DFT results

Q: What does r2SCAN+rVV10 give for Ba12In3O4 in Im-3?
A: The ratio of the second-greatest to the greatest of the three principal plasma energies is 1, the share of sunlight that a flat surface absorbs is 58 %, the transmittance of daylight through a film 10 nm thick is 45 %, the plasmonic quality −ε1/ε2 at 633 nm is 0.00, the reflectance at 633 nm is 37 % and the contrast of the reflectance between polarisations at 633 nm is 0 points.

Task: estimate the DFT-r2SCAN result for BiSc3Te2 in Immm.
Answer: ratio of the second-greatest to the greatest of the three principal plasma energies 0.96, share of sunlight that a flat surface absorbs 59 %, transmittance of daylight through a film 200 nm thick 0.00 %, plasmonic quality −ε1/ε2 at 555 nm 0.00, reflectance at 555 nm 31 % and contrast of the reflectance between polarisations at 555 nm 2 points

Q: What does DFT-r2SCAN give for SmFeCo in Imma?
A: The ratio of the second-greatest to the greatest of the three principal plasma energies is 0.95, the share of sunlight that a flat surface absorbs is 41 %, the transmittance of daylight through a film 10 nm thick is 19 %, the plasmonic quality −ε1/ε2 at 633 nm is 0.00, the reflectance at 633 nm is 59 % and the contrast of the reflectance between polarisations at 633 nm is 2 points.

Q: What does DFT-r2SCAN give for Fe5Al4Si in P4/mmm?
A: The ratio of the second-greatest to the greatest of the three principal plasma energies is 1, the share of sunlight that a flat surface absorbs is 46 %, the transmittance of daylight through a film 10 nm thick is 27 %, the plasmonic quality −ε1/ε2 at 633 nm is 0.00, the reflectance at 633 nm is 50 % and the contrast of the reflectance between polarisations at 633 nm is 3 points.

Task: estimate the DFT-r2SCAN result for Sc6Sn2O in Fm-3m.
Answer: ratio of the second-greatest to the greatest of the three principal plasma energies 1, share of sunlight that a flat surface absorbs 51 %, transmittance of daylight through a film 10 nm thick 37 %, plasmonic quality −ε1/ε2 at 633 nm 0.00, reflectance at 633 nm 38 % and contrast of the reflectance between polarisations at 633 nm 0 points

Q: What does r2SCAN+rVV10 give for Cu5As2 in Ibam?
A: The ratio of the second-greatest to the greatest of the three principal plasma energies is 0.98, the share of sunlight that a flat surface absorbs is 44 %, the transmittance of daylight through a film 10 nm thick is 22 %, the plasmonic quality −ε1/ε2 at 633 nm is 0.00, the reflectance at 633 nm is 44 % and the contrast of the reflectance between polarisations at 633 nm is 10 points.

Task: estimate the DFT-r2SCAN result for B20 CoSi in P2_13 (remark: only rough, in a semimetal).
Answer: ratio of the second-greatest to the greatest of the three principal plasma energies 1

Task: estimate the r2SCAN+rVV10 result for MnSn4 in I4/mmm.
Answer: ratio of the second-greatest to the greatest of the three principal plasma energies 1, share of sunlight that a flat surface absorbs 29 %, transmittance of daylight through a film 10 nm thick 19 %, plasmonic quality −ε1/ε2 at 1550 nm 1.19, reflectance at 1550 nm 86 % and contrast of the reflectance between polarisations at 1550 nm 6 points

Q: What does r2SCAN+D4 give for As8Se3 in R-3m (remark: only rough, in a semimetal)?
A: The ratio of the second-greatest to the greatest of the three principal plasma energies is 1.

Q: What does DFT-r2SCAN give for Ti8C4N in R-3m?
A: The ratio of the second-greatest to the greatest of the three principal plasma energies is 1, the share of sunlight that a flat surface absorbs is 48 %, the transmittance of daylight through a film 200 nm thick is 0.00 %, the plasmonic quality −ε1/ε2 at 555 nm is 0.00, the reflectance at 555 nm is 43 % and the contrast of the reflectance between polarisations at 555 nm is 4 points.

Q: What does DFT-r2SCAN give for HoRuGa3 in Pm-3m?
A: The ratio of the second-greatest to the greatest of the three principal plasma energies is 1, the share of sunlight that a flat surface absorbs is 46 %, the transmittance of daylight through a film 10 nm thick is 20 %, the plasmonic quality −ε1/ε2 at 300 nm is 0.00, the reflectance at 300 nm is 48 % and the contrast of the reflectance between polarisations at 300 nm is 0 points.

Q: What does DFT-r2SCAN give for LaMg2Ni9 in R-3m?
A: The ratio of the second-greatest to the greatest of the three principal plasma energies is 1, the share of sunlight that a flat surface absorbs is 35 %, the transmittance of daylight through a film 200 nm thick is 0.00 %, the plasmonic quality −ε1/ε2 at 555 nm is 0.43, the reflectance at 555 nm is 63 % and the contrast of the reflectance between polarisations at 555 nm is 0 points.

Task: estimate the DFT-r2SCAN result for Fe2Ni3 in C2/m.
Answer: ratio of the second-greatest to the greatest of the three principal plasma energies 1, share of sunlight that a flat surface absorbs 33 %, transmittance of daylight through a film 10 nm thick 17 %, plasmonic quality −ε1/ε2 at 633 nm 0.19, reflectance at 633 nm 64 % and contrast of the reflectance between polarisations at 633 nm 3 points

Task: estimate the DFT-r2SCAN result for La3SiN in Pnma.
Answer: ratio of the second-greatest to the greatest of the three principal plasma energies 0.82, share of sunlight that a flat surface absorbs 52 %, transmittance of daylight through a film 10 nm thick 32 %, plasmonic quality −ε1/ε2 at 532 nm 0.00, reflectance at 532 nm 45 % and contrast of the reflectance between polarisations at 532 nm 5 points

Q: What does DFT-r2SCAN give for LaGa2 in P6/mmm?
A: The ratio of the second-greatest to the greatest of the three principal plasma energies is 1, the share of sunlight that a flat surface absorbs is 51 %, the transmittance of daylight through a film 200 nm thick is 0.00 %, the plasmonic quality −ε1/ε2 at 555 nm is 0.00, the reflectance at 555 nm is 43 % and the contrast of the reflectance between polarisations at 555 nm is 7 points.

Q: What does DFT-r2SCAN give for Sr2Zn7Al in P-4m2?
A: The ratio of the second-greatest to the greatest of the three principal plasma energies is 1, the share of sunlight that a flat surface absorbs is 30 %, the transmittance of daylight through a film 200 nm thick is 0.00 %, the plasmonic quality −ε1/ε2 at 555 nm is 0.99, the reflectance at 555 nm is 71 % and the contrast of the reflectance between polarisations at 555 nm is 1 points.

Task: estimate the DFT-r2SCAN result for Mn2Fe3Al4 in P-3m1.
Answer: ratio of the second-greatest to the greatest of the three principal plasma energies 0.99, share of sunlight that a flat surface absorbs 42 %, transmittance of daylight through a film 10 nm thick 35.6 %, plasmonic quality −ε1/ε2 at 555 nm 0.00, reflectance at 555 nm 42 % and contrast of the reflectance between polarisations at 555 nm 5 points

Q: What does DFT-r2SCAN give for Tb2Fe3Al in R-3m?
A: The ratio of the second-greatest to the greatest of the three principal plasma energies is 0.87, the share of sunlight that a flat surface absorbs is 41 %, the transmittance of daylight through a film 10 nm thick is 20 %, the plasmonic quality −ε1/ε2 at 633 nm is 0.05, the reflectance at 633 nm is 56 % and the contrast of the reflectance between polarisations at 633 nm is 4 points.

Task: estimate the DFT-r2SCAN result for ordered ScIn0.75Al0.25 in P4/mmm.
Answer: ratio of the second-greatest to the greatest of the three principal plasma energies 1, share of sunlight that a flat surface absorbs 47 %, plasmonic quality −ε1/ε2 at 1064 nm 0.28, reflectance at 1064 nm 59 % and contrast of the reflectance between polarisations at 1064 nm 6 points

Task: estimate the DFT-r2SCAN result for Sc8InS4 in I4/m.
Answer: ratio of the second-greatest to the greatest of the three principal plasma energies 0.62, share of sunlight that a flat surface absorbs 49 %, transmittance of daylight through a film 10 nm thick 36 %, plasmonic quality −ε1/ε2 at 633 nm 0.00, reflectance at 633 nm 45 % and contrast of the reflectance between polarisations at 633 nm 1 points

Task: estimate the DFT-r2SCAN result for Ho2Pt5Si2 in P4/mmm.
Answer: ratio of the second-greatest to the greatest of the three principal plasma energies 1, share of sunlight that a flat surface absorbs 40 %, transmittance of daylight through a film 10 nm thick 16 %, plasmonic quality −ε1/ε2 at 633 nm 0.08, reflectance at 633 nm 63 % and contrast of the reflectance between polarisations at 633 nm 5 points

Q: What does DFT-r2SCAN give for Mn2Pt5Zn in P4/mmm?
A: The ratio of the second-greatest to the greatest of the three principal plasma energies is 1, the share of sunlight that a flat surface absorbs is 39 %, the transmittance of daylight through a film 10 nm thick is 15 %, the plasmonic quality −ε1/ε2 at 633 nm is 0.00, the reflectance at 633 nm is 61 % and the contrast of the reflectance between polarisations at 633 nm is 7 points.

Q: What does r2SCAN+rVV10 give for ScMg2Sn in I4/mmm?
A: The ratio of the second-greatest to the greatest of the three principal plasma energies is 0.85, the share of sunlight that a flat surface absorbs is 36 %, the transmittance of daylight through a film 200 nm thick is 0.00 %, the plasmonic quality −ε1/ε2 at 555 nm is 0.11, the reflectance at 555 nm is 50 % and the contrast of the reflectance between polarisations at 555 nm is 5 points.

Task: estimate the DFT-r2SCAN result for G-phase MnAl12.
Answer: ratio of the second-greatest to the greatest of the three principal plasma energies 1, share of sunlight that a flat surface absorbs 25 %, transmittance of daylight through a film 200 nm thick 0.00 %, plasmonic quality −ε1/ε2 at 555 nm 0.56, reflectance at 555 nm 75 % and contrast of the reflectance between polarisations at 555 nm 0 points